Simulation summary

Bi2Sb2S2TeSe3 in Cm, #8 / rev-vdW-DF2 / mixing energy relative to BiSbSTe2 and BiSbSSe2 in the Cm structure: 19.27 meV per atom